Computed values

Crystal  System  Functional  Remark  G_rel of the reactant complex (RC) at 25 °C, with the infinitely separated reactants set to zero [kJ/mol]  Gibbs energy at 25 °C of the activated complex (forming Si···F, breaking Si···N, transfer of H) minus that of the isolated reactants [kJ/mol]  Relative Gibbs energy of the post-reaction complex (25 °C, separated reactants as zero) [kJ/mol]
the aqueous cleavage of the Si-N bond of Si(CH3)3-NHSiH3 (a cluster model of SiCN) by H2F3⁻  3 further explicit waters, etchant at 1 mol/L, direct path with no adduct  ωB97M-V/SMD//B3LYP-D4  this method missed its lab check  17.3  52.2  -8.7